An In atom (bonded to 4 O; to 5 O without the defect; 2.44 Å from the defect) at an O vacancy holding two H (charge 0; as two H on metals; the missing O was bonded to 2 In and 1 Ga; nearest metals Ga at 1.7 Å, In at 2.0 Å, In at 2.4 Å, Ga at 3.3 Å and Zn at 3.8 Å) in low-density amorphous structure of InGaZnO4 at 4.75 grams per cubic centimetre was studied in HSE06 on r2SCAN geometries (remark: such values missed their lab check, which had only other elements; a learned potential made the glass), where its C_Q (e²qQ/h) of ¹¹⁵In equals -430 MHz.